Simulation summary

Calculations on MnFeCo2 (I-4m2) with PET-OMat-S (machine-learned potential) (remark: not the ground state) yield a ΔEf of 0.04 eV per atom.